According to r²SCAN+rVV10, Y2In3UTe6 [C2/m] has a mh* (⊥ ab plane) of 0.15 m₀, a hole effective mass along a of 0.25 m₀ and a hole effective mass along b of 0.25 m₀. At the r²SCAN+U+rVV10 level, triclinic TcCoO4Br [P-1, triclinic] shows a hole effective mass mh* at 11° from [010] of 3.1 m₀, a hole effective mass at 13° from the a* axis of 16 m₀ and a valence-band hole effective mass at an angle of 18° to c of 23 m₀. According to r2SCAN, monoclinic NpBa2NaO6 [C2/m, monoclinic] has a hole effective mass along b of 2.9 m₀, a valence-band hole effective mass at an angle of 5° to c of 3.8 m₀ and a hole effective mass at 5° from the a* axis of 15 m₀. At the r2SCAN level, orthorhombic InY3O6 [Cmc21, orthorhombic] shows a hole mass parallel to the c-axis of 1.5 m₀, a hole effective mass along a of 4.3 m₀ and a hole effective mass along b of 8.2 m₀. According to r2SCAN, orthorhombic silver metavanadate (AgVO3) [Cmcm, orthorhombic] has a hole mass parallel to the c-axis of 1.1 m₀ and a hole effective mass along a of 1.5 m₀. At the r²SCAN+rVV10 level, triclinic C10H8ClN3O2Zn [P-1, triclinic] shows a hole effective mass mh* at 5° from [010] of 9.5 m₀, a valence-band hole effective mass at an angle of 16° to c of 19 m₀ and a hole effective mass at 17° from the a* axis of 42 m₀. According to r²SCAN+rVV10, KAuBr2Cl2 [C2/c] has a hole effective mass along b of 0.65 m₀, a hole mass parallel to the c-axis of 1.9 m₀ and a mh* (⊥ bc plane) of 26 m₀. According to r2SCAN, AgCu2TaS4 [I-42m] has an in-plane (ab) hole effective mass of 0.68 m₀ and a hole mass parallel to the c-axis of 1.5 m₀.